1. bixbyite indium sesquioxide [Ia3̄], Fe_In, charge +2, spin 3/2, on the In site with 6 O at a mean 2.18 Å, about S6 symmetry, nucleus: In with 6 O at 2.11 to 2.25 Å, 3.84 Å from the atom with the most spin, mean of 6 alike: DD-PBE0 on HSE06 geometries (remark: the isotropic part lacks core polarization) indium-115 isotropic HFC constant 15.9 MHz, axial component of the ¹¹⁵In hyperfine tensor, (A∥ − a_iso)/2 0.41 MHz